| compound | space group | system | method | remark | result | lab value |
|---|---|---|---|---|---|---|
| cadmium zinc oxide (CdZn5O6) | P3m1 | Fe_Zn defect (site 2 of 5), site fraction 1/15 | PBE | doubtful: the moment doesn't fit the electron count, so bands are partly filled on this k-mesh | net spin moment of the cell 4.407 μB; largest spin moment on one atom 3.673 μB | - |
| Zr-Ti compound ZrTi2 | P-6m2 | Mo_Zr defect, site fraction 1/12 | r2SCAN | - | substitution energy 0.13 eV | - |
| A15 Mo3Ga | Pm-3n | v_Mo^0 defect, 32-site supercell | LAK | - | density of states within about 0.4 eV of the Fermi level 0.536 states/eV per atom | - |
| ordered Ga0.5Al0.5Sb(100) surface | P-4m2 | thickness t = 6.5 Å | PBE+D3 | doubtful | work function 4.73 eV | - |
| BiSbTe3 | R3m | freestanding sheet, 3 layers thick | HSE06+D3(BJ) | doubtful | electron affinity 4.47 eV | - |
| Bi6Sb2SeS11 | - | freestanding sheet | PBEsol | doubtful: the k-points may have missed a band edge, or a crossing of bands | ionization energy 6.13 eV | - |
| Ga3As2Sb(100) surface | I-4m2 | thickness t = 8.2 Å | PBEsol | - | electron affinity 4.04 eV | - |
| In5P4As | I-4m2 | Cd substituting for In (site 2 of 3), 10% Cd | PBE | - | lattice constant a 4.229 Å; lattice constant c 30.18 Å; mean distance from the doped site to its 4 nearest neighbours 2.587 Å; change in volume per atom -0.252 % | - |
| CaBe2CS(11-20) surface | P3m1 | thickness t = 5.1 Å | HSE06@PBE | - | calculated band gap 2.05 eV | - |
| TaCd3 | P4/mmm | W substituting for Ta, under +0.5% of biaxial strain in the (001) plane, 1 in 8 | PBEsol | - | lattice constant a 4.237 Å; lattice constant c 4.178 Å; mean distance from the doped site to its 12 nearest neighbours 2.968 Å; change in volume per atom -0.407 % | - |
| strontium zinc antimonide (SrZn2Sb2) | P-3m1 | - | r²SCAN+D4 | doubtful | density of states within about 0.2 eV of the Fermi level 0.018 states/eV per atom | - |
| Mo2S3Se | P2/m | sheet, 1 layer | LDA | doubtful | ionization energy 5.63 eV | - |
| 2H-SiC | P63mc | neutral Si-on-C antisite, 36-atom cell | LDA | - | calculated widest gap near the Fermi level 1.493 eV; calculated gap between filled and empty levels 1.493 eV | undoped SiC (2H, P63mc): band gap 3.2 eV |
| HfMoN2 | P-6m2 | neutral Mo vacancy, 32-atom cell, from the pure elements | PBE | - | formation energy -0.34 eV | - |
| Cr-Co compound CrCo | P4/mmm | (110) facet, thickness t = 5.2 Å | PBEsol | doubtful | mean distance to the nearest neighbour 2.397 Å; distance between the film's outermost nuclei 3.353 Å; shortest distance between two atoms 2.389 Å | - |
| platinum nickel germanide (PtNiGe2) | Pmn21 | (100) facet, thickness t = 3.6 Å | WC | doubtful: it includes the strain energy of another functional's geometry | surface energy 1.27 J/m2 | - |
| GaBSb2 | R3m | - | PBEsol | - | lattice constant a 3.990 Å; lattice constant c 19.95 Å; density 5.870 g/cm³; mean distance to the nearest neighbour 2.372 Å; shortest distance between two atoms 2.272 Å | - |
| Pb3S2Se | I4/mmm | - | r²SCAN+rVV10 | - | volume 27.2 Å³/atom | - |
| Ba2S3 | I41md | (110) surface, 6.2 Å film | PBEsol | - | calculated band gap 1.65 eV | - |
| CsI | Fm-3m | (110) surface, 13.5 Å film | LDA | - | ionization energy 5.31 eV | CsI (Pm-3m): ionisation energy 6.4 eV (photoemission threshold) |
| Ga2AlAs2Sb | I-4m2 | - | PBE | without LO-TO splitting | highest zone-center phonon frequency 345 cm-1 | - |
| silver bismuth chloride (AgBiCl4) | - | freestanding sheet | PBE | - | electron affinity 4.51 eV | - |
| InGa3Te2S2 | P3m1 | - | HSE06@PBE | - | calculated widest gap near the Fermi level 0.455 eV; calculated gap between filled and empty levels 0.455 eV | - |
| Rb2OsBr6 | Fm-3m | (111) surface, 17.9 Å film | r2SCAN | - | net magnetic moment 0.22 μB/atom | - |
| ordered Bi2S1.5Te1.5(010) surface | Cm | thickness t = 4.2 Å | PBEsol | - | electron affinity 3.51 eV | - |
| GaCl3 | C2/m | - | LDA | - | volume 21.5 Å³/atom | - |
| SnGeSSe | P21/m | freestanding sheet, 1-layer slab | HSE06@PBE | - | electron affinity 3.56 eV | - |
| ThTc2Si2 | I4/mmm | neutral Tc vacancy, under +1.6% of biaxial strain in the (001) plane (on the ordered crystal's own axes), 25-atom cell | PBEsol | - | density of states within about 0.4 eV of the Fermi level 0.846 states/eV per atom | - |
| In2AsP | P-4m2 | neutral Cu interstitial, 32-atom cell, from the pure elements | PBEsol | - | formation energy 1.52 eV | - |
| ThCr2Si2-type ScCo2Si2 | - | - | PBE | doubtful: it includes the strain energy of another functional's geometry | formation energy -0.78 eV/atom | - |
| Ti-Ru-Cu compound TiRu2Cu | P4/mmm | (110) facet, thickness t = 6.5 Å | PBE | doubtful: it includes the strain energy of another functional's geometry | surface energy 2.17 J/m2 | - |
| NiAs-type VP | P63/mmc | - | LDA | - | calculated band gap 0.00 eV | - |